DFT results

Crystal & Space group & Theory & Remark & Result & measured \\
\hline
orthorhombic calcium hafnium oxide & - & HSE & - & theoretical least direct gap 6.15 eV; theoretical band gap with spin-orbit coupling 6.09 eV & - \\
trigonal Mg11Cu2S12 & P-3m1, no. 164 & r²SCAN & - & shear modulus 47 GPa; Young's modulus 117 GPa & - \\
orthorhombic SrHfO3(010) on orthorhombic PbZrO3(001) & - & r²SCAN+rVV10 with HSE06 band edges & - & valence offset (film less substrate) -0.920 eV; conduction offset (film less substrate) 1.29 eV & - \\
rock-salt LiF(100) on tetragonal SrS2(001), coincidence cell 3 & - & r²SCAN+rVV10 with HSE06 band edges & - & valence offset (film less substrate) -4.18 eV; conduction offset (film less substrate) 5.29 eV & - \\
Y2Nb3Si4 & Pnma & r²SCAN & - & energy given off on taking up solid Mg 0.00 eV per Mg atom; mass that the first step takes up as Mg 0.0 % & - \\
PrIr4Ga & P-6m2 & r²SCAN & - & volume 18 Å³ per atom & - \\
P63mc CdBr2(0001) on Pmn21 Cu2HgSiSe4(010) & - & r²SCAN+rVV10 with HSE06 band edges & - & valence offset (film less substrate) -2.33 eV; conduction offset (film less substrate) 0.513 eV & - \\
tetragonal Al2Co7Fe11 & P4/mmm, no. 123 & r²SCAN & - & largest atomic moment 3.04 μB; lead of parallel spins over the best other order 6 meV per magnetic atom & - \\
Pmmn Ag3Sn(001) on I41/amd ZrSiO4(110) & - & r²SCAN+rVV10 & - & shortest distance across 2.29 Å; interface dipole -0.178 eV & - \\
fcc Al(111)/tetragonal ZnF2(101) stack & - & r²SCAN+rVV10 & - & shortest distance across 1.83 Å; interface dipole -1.02 eV & - \\
rhombohedral Ti8C5(0001) on a monoclinic La2Si2O7(001) substrate & - & r²SCAN+rVV10 with HSE06 band edges & this method failed a lab check: a barrier's change between two metals on one substrate & electron barrier 2.95 eV; hole barrier 4.00 eV & - \\
cubic TiW(110) [bcc (110)]/cubic C(110) stack & - & r²SCAN+rVV10 & - & shortest distance across 2.06 Å & - \\
junction between ZnxCd1−xSe (x = 0.4375) and ZnS1−xTex (x = 0.6875), coherently strained to (001)-oriented Zn0.4375Cd0.5625Se & - & HSE06 + SOC & - & electron barrier from the first layer into the second 0.745 eV; hole barrier from the first layer into the second -0.698 eV; theoretical first layer's gap 1.69 eV; theoretical second layer's gap 1.74 eV & - \\
rock salt zinc monosulfide & Fm-3m, no. 225 & r²SCAN & - & energy of formation -0.7 eV per atom & ZnS (zinc blende, F-43m): formation enthalpy = -49.2 kcal/mol (298 K) \\
P42/mnm MgF2(100) on Pnma YFeO3(001) & - & r²SCAN+rVV10 with HSE06 band edges & - & valence offset (film less substrate) -3.44 eV; conduction offset (film less substrate) 2.56 eV & - \\
I4/mmm In(101) on F-43m CuI(111)B, fit 3 & - & r²SCAN+rVV10 & this method failed a lab check: work of separation & work of separation 0.497 J/m² & - \\
tetragonal MgF2(100)/hexagonal MoTe2(0001) stack & - & r²SCAN+rVV10 & - & work of separation 0.244 J/m²; shortest distance across 3.30 Å; interface dipole 0.318 eV & - \\
fcc Cu(110)/cubic SrO(100) stack, coincidence cell 2 & - & r²SCAN+rVV10 & - & shortest distance across 2.09 Å; interface dipole 3.11 eV & - \\
trigonal MgI2(0001) on hexagonal SrCuAs(11-20) & - & r²SCAN+rVV10 with HSE06 band edges & - & valence offset (film less substrate) -3.75 eV; conduction offset (film less substrate) -0.136 eV & - \\
bcc V(110)/cubic SnTe(110) stack & - & r²SCAN+rVV10 & this method failed a lab check: work of separation & work of separation 2.42 J/m² & - \\
hexagonal Zr(10-11) on a rock-salt MgO(100) substrate & - & r²SCAN+rVV10 with HSE06 band edges & this method failed a lab check: a barrier's change between two metals on one substrate & electron barrier 1.95 eV; hole barrier 4.75 eV & - \\
amorphous La0.6Al0.4O1.09N0.27 on 4H-SiC & - & r²SCAN & a learned potential made the glass & insulator density 5.12 g/cm³; insulator's optical permittivity 4.07 & - \\
CaCdHf2O6 & R-3 & r²SCAN & - & density 7.56 g/cm³; energy above competing phases 27 meV/atom; cohesive energy 6.48 eV/atom & - \\
cubic YSb(100) on a chalcopyrite CuInTe2(001) substrate & - & r²SCAN+rVV10 with HSE06 band edges & this method failed a lab check: a barrier's change between two metals on one substrate & electron barrier 0.594 eV; hole barrier 0.237 eV & - \\